- GaAuBa [P2₁3]: r²SCAN Im ε_inter at ħω = 3 eV 9.5, Im ε_inter at ħω = 5 eV 4.0
- InZn₅Ag₇ [Imm2]: r²SCAN Im ε_inter at ħω = 0.5 eV 105, Im ε_inter at ħω = 0.75 eV 67, Im ε_inter at ħω = 1 eV 58, Im ε_inter at ħω = 1.25 eV 46, Im ε_inter at ħω = 1.5 eV 40, Im ε_inter at ħω = 2 eV 20
- RuV₃Zr₂ [P6₃/mmc]: r²SCAN Im ε_inter at ħω = 3 eV 21, Im ε_inter at ħω = 5 eV 11
- Ga₁₂AuLa₄ [Im-3m]: r²SCAN Im ε_inter at ħω = 0.5 eV 96, Im ε_inter at ħω = 0.75 eV 77, Im ε_inter at ħω = 1 eV 49, Im ε_inter at ħω = 1.25 eV 46, Im ε_inter at ħω = 1.5 eV 43, Im ε_inter at ħω = 2 eV 29
- IrLaCaSr₂ [P4/mmm]: r²SCAN Im ε_inter at ħω = 0.5 eV 31, Im ε_inter at ħω = 0.75 eV 34, Im ε_inter at ħω = 1 eV 28, Im ε_inter at ħω = 1.25 eV 19, Im ε_inter at ħω = 1.5 eV 16, Im ε_inter at ħω = 2 eV 11
- NbVNiIr [Pmmm]: r²SCAN Im ε_inter at ħω = 3 eV 23, Im ε_inter at ħω = 5 eV 11
- AlIrSc [Pnma]: r²SCAN Im ε_inter at ħω = 0.5 eV 49, Im ε_inter at ħω = 0.75 eV 31, Im ε_inter at ħω = 1 eV 21, Im ε_inter at ħω = 1.25 eV 16, Im ε_inter at ħω = 1.5 eV 18, Im ε_inter at ħω = 2 eV 20
- Bi-II: r²SCAN+rVV10 Im ε_inter at ħω = 0.5 eV 34, Im ε_inter at ħω = 0.75 eV 22, Im ε_inter at ħω = 1 eV 18, Im ε_inter at ħω = 1.25 eV 16, Im ε_inter at ħω = 1.5 eV 17, Im ε_inter at ħω = 2 eV 17
- RhNiMg₄La₂ [Amm2]: r²SCAN Im ε_inter at ħω = 3 eV 11, Im ε_inter at ħω = 5 eV 4.4
- Al₈Co₄Y [I4/mmm]: r²SCAN Im ε_inter at ħω = 3 eV 17, Im ε_inter at ħω = 5 eV 13
- Zn₂Mg₉Ca [I4₁/amd]: r²SCAN Im ε_inter at ħω = 0.5 eV 117, Im ε_inter at ħω = 0.75 eV 111, Im ε_inter at ħω = 1 eV 93, Im ε_inter at ħω = 1.25 eV 57, Im ε_inter at ħω = 1.5 eV 39, Im ε_inter at ħω = 2 eV 18
- Y₂LaS₃ [P-3m1]: r²SCAN Im ε_inter at ħω = 0.5 eV 29, Im ε_inter at ħω = 0.75 eV 7.6, Im ε_inter at ħω = 1 eV 3.5, Im ε_inter at ħω = 1.25 eV 2.2, Im ε_inter at ħω = 1.5 eV 1.8, Im ε_inter at ħω = 2 eV 1.7
- Zr2Pd3Si4 [Cmce]: r²SCAN Im ε_inter at ħω = 3 eV 15, Im ε_inter at ħω = 5 eV 9.9
- ordered Ga₀.₁₂₅Al₀.₈₇₅ [Fm-3m]: r²SCAN Im ε_inter at ħω = 3 eV 7.0, Im ε_inter at ħω = 5 eV 1.3
- Hf₅CaN₆ [C2/m]: r²SCAN Im ε_inter at ħω = 3 eV 0.82, Im ε_inter at ħω = 5 eV 3.7
- Sr2Mo2N5 [Pmm2]: r²SCAN Im ε_inter at ħω = 3 eV 5.8, Im ε_inter at ħω = 5 eV 5.1